We ran r2SCAN+rVV10 on orthorhombic La3TaO7(110) with a trigonal CaMg2Sb2(0001) overlayer and found that its interface separation energy is 1.48 J/m², its minimum interfacial distance is 1.98 Å and its interface dipole is 2.08 eV.
We ran r2SCAN+rVV10 on Pnnm FeP2(101) on Pnma CaZrO3(010) and found that its interface separation energy is 1.71 J/m², its minimum interfacial distance is 1.70 Å and its interface dipole is 1.44 eV.
We ran r2SCAN+rVV10 on C2/c Ta2O5(110) on P42/nmc Zn3P2(101) and found that its interface separation energy is 1.10 J/m², its minimum interfacial distance is 1.97 Å and its interface dipole is -0.37 eV.
When cubic InP(110) with a bcc Cs(100) overlayer is calculated with r2SCAN+rVV10 (remark: this method failed a lab check: work of separation), the interface separation energy is 0.87 J/m².